Si-terminated bare CoSi2(111) surface (outermost trilayer Si-Co-Si), O atom (in C2CoNO3; bonded to C; one of 2 alike) of reacted Co(CO)3(NO) (split into C2CoNO3 (on Co and Si) and CO (on Co)), coverage 0.91 per nm² by PBEsol ΔSCF on r2SCAN+rVV10 geometries (remark: not checked against measurements; other products may be lower) => O 1s XPS chemical shift referenced to O bonded to C in the free Co(CO)3(NO) molecule after addition of the adsorbate-free surface's work function -2.17 eV
a-SiO2 slab with 4.1 surface OH per nm², reaction O-H* + Ru(acac)3 → O-Ru(acac)2* + Hacac (Ru(acac)3 = tris(acetylacetonato)ruthenium) at a full inhibitor layer of acetic acid (bound by AcOH + OH* → C2H3O2* + H2O; 3.4 per nm²), less one molecule per cell,, 1.45 nm² cell by HSE06-D3(BJ)//r2SCAN+rVV10 (remark: not checked against measurements; one patch of a glass that a learned potential made; the slab has a lower form; the top may be a constrained point on the way into the layer) => apparent activation energy relative to the separated reactants 0.54 eV
bare C54-phase TiSi2(001), O atom (bonded to Ru, and to Ti of the surface; one of 2 alike) of intact adsorbed RuO4, coverage 0.64 per nm² by r2SCAN ΔSCF on r2SCAN+rVV10 geometries (remark: its lab check passed, but had no case like this; the thin slab distorts; the surface is metastable, as it has a lower form; partly dissociated, with a bond stretched by over 18%; at best metastable, as a reacted form is lower; a bond of the surface opens) => O 1s BE (vs. EF, one-point calibration to experiment) 529.21 eV
amorphous HfO2 with 6.7 OH per nm², reaction O-H* + Ru(chd)(CO)3 → O-Ru(CO)3(chd·H)* (Ru(chd)(CO)3 = tricarbonyl(1,3-cyclohexadiene)ruthenium), 1.19 nm² cell by r2SCAN+rVV10 (remark: not checked against measurements; includes a surface proton's move; one patch of a glass that a learned potential made) => ΔEr for forming the adsorbed products from the non-interacting reactants 0.65 eV
diamond cubic Si (space group #227), V_Si-Li_i complex, net spin 2 μB at charge +1 and 3 μB at charge 0 by HSE06 (remark: the spin is unsure) => (1+/0) defect level above the top of the valence band 0.16 eV, (1+/0) defect level below the bottom of the conduction band 0.98 eV
polar orthorhombic (Pca21) Hf0.5Zr0.5O2, (111) film at +3% biaxial strain, one quasi-random Hf16Zr16O64 cell, uniform polarization reversal with oxygen crossing the cation planes, through Pbcm by PBEsol (remark: not checked against measurements) => switching barrier Eb 177.2 meV per formula unit, Ps = ΔP/2 along the c axis 73.9 μC cm⁻²
amorphous In-Ga-Zn-O (In:Ga:Zn = 1:1:2), O atom (of a hydroxyl; neighbours Ga at 2.07 Å (which has 5 O), In at 2.21 Å (6 O), In at 2.46 Å (5 O); H at 0.986 Å; 0.99 Å from the defect) at interstitial H (charge -1; as a hydroxyl; nearest metals Ga at 2.5 Å, In at 2.7 Å, Ga at 2.8 Å, In at 3.0 Å and Zn at 3.1 Å) by r2SCAN (remark: such values missed their lab check; a learned potential made the glass; the structure isn't a minimum in HSE06; metals trap two of the electrons, and in HSE06 such forms are almost never as stable as charge +1; includes a lasting rearrangement of the glass) => ¹⁷O quadrupole coupling constant (C_Q) -4.94 MHz, electric field gradient asymmetry parameter 0.48
molybdenum silicide (Mo5Si3) (space group #140), Si_i, Si-Si dumbbell on Si's site, oriented about ⟨001⟩ by r2SCAN => relaxation volume V_rel calculated with a supercell of 128 lattice sites 16.3 Å3, net atomic charge of interstitial Si from Bader analysis 0.14 e